DFT results

Task: estimate the r2SCAN on HSE06 geometries result for F on N's site next to P on N's site in wurtzite GaN (P63mc) (charge +1, spin 1/2, about C1 symmetry, nucleus: Ga with 4 N at 1.93 to 1.95 Å, 5.17 Å from the atom with the most spin) (remark: this charge is never the stable one; the sign means little, as η is near 1).
Answer: ⁶⁹Ga nuclear quadrupole coupling eQV_zz/h -5.47 MHz